Computed values

We ran DFT-PBE on kesterite CZTS (+1.5% [001] uniaxial strain) (remark: doubtful: the gap is so narrow that the bands may be crossed or inverted) and found that its theoretical bandgap energy is 0.02 eV.
We ran WC on MnCuRbN2 in P-4m2 and found that its DOS near E_F (about ±0.2 eV) is 0.400 states/eV per atom, its degree of spin polarisation around E_F is 88.75 % and its largest on-site spin moment is 2.642 μ_B.
When MoSi in P213 (-1.2% biaxial strain in the (110) plane) is calculated with SevenNet-0 (machine-learned potential), the strain energy per atom is 2.330 meV per atom and the mean in-plane normal stress in the tension-positive convention is -2.082 GPa.
We ran PET-OMat-S (machine-learned potential) on Hf2SiN3 in C2/m and found that its bulk modulus K is 235 GPa.
When Sn2Cu3Ag3 in Pm (+1% [100] uniaxial strain) is calculated with DFT-PBE, the length of lattice vector a is 4.993 Å, the unit-cell parameter b is 4.495 Å, the c-axis lattice parameter is 6.133 Å, the calculated density is 9.071 g/cc, the mean NN distance is 2.736 Å and the shortest Ag–neighbor distance in the first coordination shell is 2.736 Å.
When Cd2CaAs2 in P-3m1 (+3% biaxial (0001) strain at constant perpendicular cell length) is calculated with DFT-PBE (remark: without LO-TO splitting), the maximum zone-center phonon frequency (no LO-TO splitting) is 165 cm⁻¹.
We ran DFT (LDA) on ScGaLu2O6 in P-6m2 (uniaxial strain ∥ [1-100]: +4.5%, transverse dimensions constant) and found that its mean NN distance is 2.032 Å, its shortest Ga–neighbor distance in the first coordination shell is 1.878 Å and its longest Ga bond length in the first coordination shell is 2.070 Å.
We ran DFT-PBEsol on FeGeSi in Fmmm (+3% biaxial strain in the (001) plane) and found that its DOS near E_F (about ±0.4 eV) is 0.510 states/eV per atom, its largest on-site spin moment is 1.156 μ_B, its strain energy per atom is 24.81 meV per atom and its mean in-plane normal stress in the tension-positive convention is 9.671 GPa.